Simulation summary

| Formula | Space group | System | Theory | Remark | Electronic density of states near the Fermi level (within about 0.4 eV) [states/eV per atom] |
|---|---|---|---|---|---|
| CoNi$_3$GeSi$_3$ | Pmm2, No. 25 | - | r2SCAN+rVV10 | - | 0.213 |
| SrRuSn$_3$ | I4mm, No. 107 | - | MS-PBEl | doubtful: a reported test of magnetic order or of stability may not show what is said of it | 0.627 |
| Ti$_4$O | Pmmm, No. 47 | - | PBEsol | - | 0.715 |
| PtAg3 | Pm-3m | Cu substituting for Pt, 1 in 8 | r²SCAN | - | 0.260 |
| NbPtSi | Pnma, No. 62 | tantalum incorporated on the niobium sublattice (TaNb), 1 in 8 | vdW-DF2 | - | 0.609 |
| Ta$_3$TiMo$_2$Pt$_2$ | I4mm, No. 107 | - | OFR2 | - | 0.763 |
| HfZrTaSe6 | P3m1 | P substituting for Se (site 2 of 6), 1 in 24 | r2SCAN+D3(BJ) | - | 0.293 |
| Ta3Ti2VC6 | P-1 | W substituting for Ta (site 2 of 2), 1 in 6 | HSE06 | - | 0.278 |